First-principles data

When cubic Sr6AlFeO2 (space group Fm-3m) is calculated with PBEsol (remark: doubtful: the cell and its end members may not have kept one structure), the ΔE_mix vs. Pm-3m Sr3AlO and Pm-3m Sr3FeO is 5.350 meV/atom.